Computed values

HSE06 + spin-orbit coupling run on CsO3V (Pbcm), valence-band holes (remark: The holes are so heavy that they may hop rather than move in bands, which the calculation assumes) finished: highest power factor over relaxation time (300 K) = 14 ×10¹⁰ W/(m K² s), highest power factor over relaxation time (600 K) = 17 ×10¹⁰ W/(m K² s), highest power factor over relaxation time (900 K) = 17 ×10¹⁰ W/(m K² s)
r2SCAN+rVV10 run on AuInTe (P3m1), Au-197 Moessbauer spectrometry finished: quadrupole splitting (Au) = -0.07 mm/s
r²SCAN run on Co2GaSm6 (Immm) finished: energy above hull = 27 meV/atom
r2SCAN with HSE06 band edges run on beta-Ca2O4Si, As-for-Si substitution (As_Si), at the defect's most favorable μ limit finished: formation energy with Fermi level in mid gap = 0.72 eV